hexagonal CuS in P63mc, No. 186, +1.2% (0001) biaxial strain; r²SCAN; a-axis length 3.679 Å; length of lattice vector c 23.81 Å; calculated density 4.550 g/cm^3; average nearest-neighbor distance 2.239 Å; shortest S–neighbor distance in the first coordination shell 2.232 Å; distance from sulfur to the furthest atom in its first coordination sphere 2.255 Å [experiment: unstrained CuS (P63/mmc): density 4.6 g/cm³ (288 to 298 K)]
N in C2/c, -1% uniaxial strain along [001]; rev-vdW-DF2; a-axis length 6.248 Å; length of lattice vector c 6.916 Å; calculated density 1.103 g/cm^3; average nearest-neighbor distance 1.108 Å; shortest N–neighbor distance in the first coordination shell 1.108 Å; distance from nitrogen to the furthest atom in its first coordination sphere 1.108 Å [experiment: unstrained N2 (solid): density 1.0265 g/cm³ (solid nitrogen)]
cubic FrAt in Pm-3m, No. 221; r²SCAN; a-axis length 4.795 Å; calculated density 6.523 g/cm^3; average nearest-neighbor distance 4.152 Å; avg. distance from Fr to its 8 NNs 4.152 Å
GaCl in Cmcm; rVV10; a-axis length 3.797 Å; length of lattice vector c 4.821 Å; calculated density 3.388 g/cm^3; average nearest-neighbor distance 2.466 Å; avg. distance from Cl to its 2 NNs 2.466 Å